Calculated properties

Cu2ZnSnS4 in I-4, (001)-plane biaxial strain: -2.4% / PBEsol+D3(BJ) / ΔE vs. the undeformed cell: 4.863 meV per atom / mean in-plane normal stress in the tension-positive convention: -2.120 GPa
Ca2HFCl2 in P-4m2 / HSE06 / min. optical phonon freq. at Γ (imag. as negative): 137.6 cm⁻¹